{"formula": "CuNiAuO4 (copper nickel gold oxide)", "sg": "Imma", "xc": "r2SCAN+U", "one-dimensional rms displacement of Cu atoms at 0 K [Å]": 0.045, "one-dimensional rms displacement of Ni atoms at 0 K [Å]": 0.039, "one-dimensional rms displacement of Au atoms at 0 K [Å]": 0.027, "one-dimensional rms displacement of O atoms at 0 K [Å]": 0.055}
{"formula": "ScSbSe3", "sg": "P21/m", "xc": "r2SCAN+rVV10", "one-dimensional rms displacement of Sc atoms at 0 K [Å]": 0.048, "one-dimensional rms displacement of Sb atoms at 0 K [Å]": 0.041, "one-dimensional rms displacement of Se atoms at 0 K [Å]": 0.044}
{"formula": "intermetallic YNiIn2", "sg": "Cmcm", "xc": "DFT (r2SCAN)", "one-dimensional rms displacement of Y atoms at 0 K [Å]": 0.041, "one-dimensional rms displacement of Ni atoms at 0 K [Å]": 0.045, "one-dimensional rms displacement of In atoms at 0 K [Å]": 0.038}
{"formula": "tetragonal PbVO3", "xc": "r2SCAN+U", "one-dimensional rms displacement of Pb atoms at 0 K [Å]": 0.033, "one-dimensional rms displacement of V atoms at 0 K [Å]": 0.038, "one-dimensional rms displacement of O atoms at 0 K [Å]": 0.060}
{"formula": "Rb3K3HgF8 (rubidium potassium mercury fluoride)", "sg": "R-3m", "xc": "DFT (r2SCAN)", "one-dimensional rms displacement of Rb atoms at 0 K [Å]": 0.053, "one-dimensional rms displacement of K atoms at 0 K [Å]": 0.062, "one-dimensional rms displacement of Hg atoms at 0 K [Å]": 0.039, "one-dimensional rms displacement of F atoms at 0 K [Å]": 0.073}
{"formula": "Ba2Sb2O5", "sg": "P21/c", "xc": "DFT (r2SCAN)", "one-dimensional rms displacement of Ba atoms at 0 K [Å]": 0.039, "one-dimensional rms displacement of Sb atoms at 0 K [Å]": 0.037, "one-dimensional rms displacement of O atoms at 0 K [Å]": 0.068}
{"formula": "CoCO3", "sg": "R-3c", "xc": "r2SCAN+U", "one-dimensional rms displacement of Co atoms at 0 K [Å]": 0.040, "one-dimensional rms displacement of C atoms at 0 K [Å]": 0.048, "one-dimensional rms displacement of O atoms at 0 K [Å]": 0.055}
{"formula": "Ca2HfO4 (calcium hafnium oxide)", "sg": "Pbca", "xc": "DFT (r2SCAN)", "one-dimensional rms displacement of Ca atoms at 0 K [Å]": 0.047, "one-dimensional rms displacement of Hf atoms at 0 K [Å]": 0.028, "one-dimensional rms displacement of O atoms at 0 K [Å]": 0.058}
{"formula": "In4As3P", "sg": "Pmm2", "xc": "r2SCAN+rVV10", "one-dimensional rms displacement of In atoms at 0 K [Å]": 0.042, "one-dimensional rms displacement of As atoms at 0 K [Å]": 0.042, "one-dimensional rms displacement of P atoms at 0 K [Å]": 0.050}
{"formula": "Heusler Co2ZrSn", "xc": "DFT (r2SCAN)", "one-dimensional rms displacement of Co atoms at 0 K [Å]": 0.042, "one-dimensional rms displacement of Zr atoms at 0 K [Å]": 0.033, "one-dimensional rms displacement of Sn atoms at 0 K [Å]": 0.032}
{"formula": "CoGaAlO4 (cobalt gallium aluminum oxide)", "sg": "P41", "xc": "r2SCAN+U", "one-dimensional rms displacement of Co atoms at 0 K [Å]": 0.038, "one-dimensional rms displacement of Ga atoms at 0 K [Å]": 0.034, "one-dimensional rms displacement of Al atoms at 0 K [Å]": 0.042, "one-dimensional rms displacement of O atoms at 0 K [Å]": 0.050}
{"formula": "Mg2ZnWN4", "sg": "I-42m", "xc": "DFT (r2SCAN)", "one-dimensional rms displacement of Mg atoms at 0 K [Å]": 0.050, "one-dimensional rms displacement of Zn atoms at 0 K [Å]": 0.042, "one-dimensional rms displacement of W atoms at 0 K [Å]": 0.026, "one-dimensional rms displacement of N atoms at 0 K [Å]": 0.052}
{"formula": "intermetallic Mn3Pd5", "sg": "Cmmm", "xc": "DFT (r2SCAN)", "one-dimensional rms displacement of Mn atoms at 0 K [Å]": 0.044, "one-dimensional rms displacement of Pd atoms at 0 K [Å]": 0.036}
{"formula": "Ba3Sb2P", "sg": "P-62m", "xc": "r2SCAN+rVV10", "one-dimensional rms displacement of Ba atoms at 0 K [Å]": 0.041, "one-dimensional rms displacement of Sb atoms at 0 K [Å]": 0.043, "one-dimensional rms displacement of P atoms at 0 K [Å]": 0.058}
{"formula": "Cs2HfGe3O9", "sg": "P63/m", "xc": "DFT (r2SCAN)", "one-dimensional rms displacement of Cs atoms at 0 K [Å]": 0.046, "one-dimensional rms displacement of Hf atoms at 0 K [Å]": 0.030, "one-dimensional rms displacement of Ge atoms at 0 K [Å]": 0.036, "one-dimensional rms displacement of O atoms at 0 K [Å]": 0.064}
{"formula": "elpasolite Rb2NaGaF6", "xc": "DFT (r2SCAN)", "one-dimensional rms displacement of Rb atoms at 0 K [Å]": 0.048, "one-dimensional rms displacement of Na atoms at 0 K [Å]": 0.062, "one-dimensional rms displacement of Ga atoms at 0 K [Å]": 0.038, "one-dimensional rms displacement of F atoms at 0 K [Å]": 0.066}
{"formula": "InGa2AlO6 (indium gallium aluminum oxide)", "sg": "C2/c", "xc": "DFT (r2SCAN)", "one-dimensional rms displacement of In atoms at 0 K [Å]": 0.033, "one-dimensional rms displacement of Ga atoms at 0 K [Å]": 0.036, "one-dimensional rms displacement of Al atoms at 0 K [Å]": 0.044, "one-dimensional rms displacement of O atoms at 0 K [Å]": 0.052}
{"formula": "Mg3HgS4 (magnesium mercury sulfide)", "sg": "P-43m", "xc": "DFT (r2SCAN)", "one-dimensional rms displacement of Mg atoms at 0 K [Å]": 0.060, "one-dimensional rms displacement of Hg atoms at 0 K [Å]": 0.044, "one-dimensional rms displacement of S atoms at 0 K [Å]": 0.054}
{"formula": "V4SiSe8", "sg": "F-43m", "xc": "DFT (r2SCAN)", "one-dimensional rms displacement of V atoms at 0 K [Å]": 0.044, "one-dimensional rms displacement of Si atoms at 0 K [Å]": 0.047, "one-dimensional rms displacement of Se atoms at 0 K [Å]": 0.041}
{"formula": "Rb6I5 (rubidium iodide)", "sg": "C2/m", "xc": "r2SCAN+rVV10", "one-dimensional rms displacement of Rb atoms at 0 K [Å]": 0.062, "one-dimensional rms displacement of I atoms at 0 K [Å]": 0.056}
{"formula": "Sc3NiSi3", "sg": "C2/m", "xc": "DFT (r2SCAN)", "one-dimensional rms displacement of Sc atoms at 0 K [Å]": 0.044, "one-dimensional rms displacement of Ni atoms at 0 K [Å]": 0.044, "one-dimensional rms displacement of Si atoms at 0 K [Å]": 0.048}
{"formula": "intermetallic ScNi2Al", "sg": "Fm-3m", "xc": "DFT (r2SCAN)", "one-dimensional rms displacement of Sc atoms at 0 K [Å]": 0.043, "one-dimensional rms displacement of Ni atoms at 0 K [Å]": 0.047, "one-dimensional rms displacement of Al atoms at 0 K [Å]": 0.050}
{"formula": "Ba3W2O9", "sg": "R-3c", "xc": "DFT (r2SCAN)", "one-dimensional rms displacement of Ba atoms at 0 K [Å]": 0.040, "one-dimensional rms displacement of W atoms at 0 K [Å]": 0.031, "one-dimensional rms displacement of O atoms at 0 K [Å]": 0.061}
{"formula": "KLi6IrO6 (potassium lithium iridium oxide)", "sg": "R-3m", "xc": "DFT (r2SCAN)", "one-dimensional rms displacement of K atoms at 0 K [Å]": 0.061, "one-dimensional rms displacement of Li atoms at 0 K [Å]": 0.076, "one-dimensional rms displacement of Ir atoms at 0 K [Å]": 0.026, "one-dimensional rms displacement of O atoms at 0 K [Å]": 0.055}
{"formula": "Na3VF6 (sodium hexafluorovanadate(III))", "sg": "P21/c", "xc": "r2SCAN+U", "one-dimensional rms displacement of Na atoms at 0 K [Å]": 0.068, "one-dimensional rms displacement of V atoms at 0 K [Å]": 0.042, "one-dimensional rms displacement of F atoms at 0 K [Å]": 0.068}
{"formula": "Na2PtO2", "sg": "Immm", "xc": "DFT (r2SCAN)", "one-dimensional rms displacement of Na atoms at 0 K [Å]": 0.063, "one-dimensional rms displacement of Pt atoms at 0 K [Å]": 0.030, "one-dimensional rms displacement of O atoms at 0 K [Å]": 0.055}
{"formula": "YAlC (yttrium aluminum carbide)", "sg": "Cmcm", "xc": "r2SCAN+rVV10", "one-dimensional rms displacement of Y atoms at 0 K [Å]": 0.035, "one-dimensional rms displacement of Al atoms at 0 K [Å]": 0.049, "one-dimensional rms displacement of C atoms at 0 K [Å]": 0.056}
{"formula": "K2SnO3 (potassium metastannate)", "sg": "Pnma", "xc": "DFT (r2SCAN)", "one-dimensional rms displacement of K atoms at 0 K [Å]": 0.061, "one-dimensional rms displacement of Sn atoms at 0 K [Å]": 0.035, "one-dimensional rms displacement of O atoms at 0 K [Å]": 0.066}
{"formula": "D024 TiNi3", "xc": "DFT (r2SCAN)", "one-dimensional rms displacement of Ti atoms at 0 K [Å]": 0.041, "one-dimensional rms displacement of Ni atoms at 0 K [Å]": 0.039}
{"formula": "Mn5Si3-type Y5Si3", "xc": "DFT (r2SCAN)", "one-dimensional rms displacement of Y atoms at 0 K [Å]": 0.041, "one-dimensional rms displacement of Si atoms at 0 K [Å]": 0.054}
{"formula": "Sc3CuO (scandium copper oxide)", "sg": "Cmcm", "xc": "DFT (r2SCAN)", "one-dimensional rms displacement of Sc atoms at 0 K [Å]": 0.045, "one-dimensional rms displacement of Cu atoms at 0 K [Å]": 0.047, "one-dimensional rms displacement of O atoms at 0 K [Å]": 0.058}
{"formula": "La3Re2O10", "sg": "C2/m", "xc": "DFT (r2SCAN)", "one-dimensional rms displacement of La atoms at 0 K [Å]": 0.035, "one-dimensional rms displacement of Re atoms at 0 K [Å]": 0.026, "one-dimensional rms displacement of O atoms at 0 K [Å]": 0.057}